Computed values

compound  symmetry  case  theory  remark  result
tantalum disilicide (TaSi2)  P6222, #180  randomly distributed Si vacancies, 12.2 defects per 100 lattice sites, i.e. 18% of the Si sublattice  LDA on PBEsol geometries  -  DOS at E_F 0.44 states/(eV atom)
rhodium metal (Rh)  Fm-3m, #225  freestanding 1.21 nm (110) film, 9 monolayers  PBEsol + non-self-consistent spin-orbit coupling on rescaled r²SCAN geometries  functionals differ widely on its moments  DOS at E_F 1.58 states/(eV atom)
WC  P-6m2  randomly placed B atoms on C sites, 2.9 per 100 lattice sites, or 6% of the C sites  DFT (PBEsol)  -  DOS at E_F 0.21 states/(eV atom)
titanium mononitride (TiN)  Fm-3m, #225  randomly distributed substitutional Si on Ti sites, 5.8 defects per 100 lattice sites, i.e. 12% of the Ti sublattice  LDA on PBEsol geometries  -  DOS at E_F 0.40 states/(eV atom)
amorphous Zr2Si (a-Zr2Si)  -  generated by melt quenching  LDA on PBEsol geometries  a learned potential made the glass  density of states at the Fermi energy N(E_F) 0.82 states/(eV atom); energy above the I4/mcm crystal 0.281 eV/atom
WSi2  I4/mmm  free-standing 0.95 nm diameter [110] nanowire, 24 atoms per repeat, as W8Si16  PBEsol on rescaled r²SCAN geometries  partly reconstructed from the ideal cut  DOS at E_F 0.335 states/(eV atom)
zirconium mononitride (ZrN)  Fm-3m, #225  freestanding 0.43-nm-diameter nanowire oriented along the [110] direction, 4 atoms/cell, cell formula Zr2N2  RPBE on rescaled r²SCAN geometries  -  smeared DOS at E_F (Fermi level inside the gap) 0.0032 states/(eV atom)
tantalum phosphide (TaP)  I41md, #109  freestanding 0.49-nm-diameter nanowire oriented along the [100] direction, 4 atoms/cell, cell formula Ta2P2  RPBE on rescaled r²SCAN geometries  -  smeared DOS at E_F (Fermi level inside the gap) 0.143 states/(eV atom)
niobium arsenide (NbAs)  I41md, #109  freestanding 0.8-nm-diameter nanowire oriented along the [110] direction, 14 atoms/cell, cell formula Nb7As7  PBEsol + non-self-consistent spin-orbit coupling on rescaled r²SCAN geometries  partly reconstructed from the ideal cut  DOS at E_F 0.388 states/(eV atom)
titanium monosilicide (TiSi)  Pnma, #62  freestanding 0.42-nm-diameter nanowire oriented along the [100] direction, 6 atoms/cell, cell formula Ti3Si3  r2SCAN meta-GGA  partly reconstructed from the ideal cut; magnetic here, unlike the bulk, perhaps spuriously  smeared DOS at E_F (Fermi level inside the gap) 0.0041 states/(eV atom)
nickel disilicide (NiSi2)  Fm-3m, #225  randomly distributed H interstitials, 12.1 defects per 100 lattice sites  r²SCAN on PBEsol geometries  many defects may have changed form on relaxing; not fully relaxed  DOS at E_F 0.23 states/(eV atom)
TaN  P-6m2  randomly placed N vacancies, 2.9 per 100 lattice sites, or 6% of the N sites  LDA on PBEsol geometries  -  DOS at E_F 0.18 states/(eV atom)
iridium (Ir)  Fm-3m, #225  freestanding 0.57-nm-diameter nanowire oriented along the [111] direction, 12 atoms per unit cell  r2SCAN meta-GGA  magnetic here, unlike the bulk, perhaps spuriously; functionals differ widely on its moments  DOS at E_F 0.950 states/(eV atom)
ruthenium metal (Ru)  P63/mmc, #194  freestanding 0.95 nm (11-20) film, 7 monolayers  RPBE on rescaled r²SCAN geometries  functionals differ widely on its moments  DOS at E_F 1.24 states/(eV atom)
Cu  Fm-3m  free-standing 3.93 nm thick (100) film, 22 atomic layers  r2SCAN meta-GGA  -  DOS at E_F 0.293 states/(eV atom)
NiAl  Pm-3m  free-standing 1.29 nm thick (100) film, 9 atomic layers, both faces Al-terminated, with 6.1 O atoms/nm² adsorbed in an ordered layer on the top face  RPBE on rescaled r²SCAN geometries  -  DOS at E_F per conductor atom 0.535 states/(eV atom)
amorphous HfSi2 (a-HfSi2)  -  generated by melt quenching  LDA on PBEsol geometries  a learned potential made the glass  density of states at the Fermi energy N(E_F) 0.41 states/(eV atom); energy above the Cmcm crystal 0.299 eV/atom
titanium disilicide (TiSi2)  Fddd, #70  randomly distributed N interstitials, 11.9 defects per 100 lattice sites  LDA on PBEsol geometries  a cell changed shape, which a film might not allow  DOS at E_F 0.43 states/(eV atom)
Ir-Al compound IrAl  Pm-3m, #221  freestanding 0.59-nm-diameter nanowire oriented along the [100] direction, 6 atoms/cell, cell formula Al3Ir3  PBEsol + non-self-consistent spin-orbit coupling on rescaled r²SCAN geometries  functionals differ widely on its moments; its moments gain little, and may vanish with more k-points  DOS at E_F 0.880 states/(eV atom)
scandium trialuminide (Al3Sc)  Pm-3m, #221  freestanding 1.18 nm (111) film, 5 atomic planes, ordered array of 3.5 H adatoms per nm² on the upper surface  RPBE on rescaled r²SCAN geometries  -  DOS at E_F per conductor atom 0.379 states/(eV atom)
Pt-Al compound PtAl  P213, #198  freestanding 2.93 nm (100) film, 24 atomic layers, both surfaces Al/Pt-terminated and cleaved 0.92 Å above the next Al/Pt layer  RPBE on rescaled r²SCAN geometries  -  DOS at E_F 0.138 states/(eV atom)
ruthenium monosilicide (RuSi)  Pm-3m, #221  randomly distributed Si vacancies, 2.8 defects per 100 lattice sites, i.e. 6% of the Si sublattice  LDA on PBEsol geometries  -  DOS at E_F 0.21 states/(eV atom)
palladium silicide (Pd2Si)  P-62m, #189  freestanding 0.55 nm (0001) film, 3 atomic layers, both surfaces Pd/Si-terminated and cleaved 1.75 Å above the next Pd/Si layer  RPBE on rescaled r²SCAN geometries  -  DOS at E_F 0.801 states/(eV atom)
Hf-Al compound HfAl  Cmcm, #63  anti-site disordering, long-range order parameter S = 0.75, with 1 fully ordered and 0 fully disordered  r²SCAN on PBEsol geometries  a cell changed shape, which a film might not allow  DOS at E_F 0.58 states/(eV atom); E − E_perfect per atom 0.134 eV/atom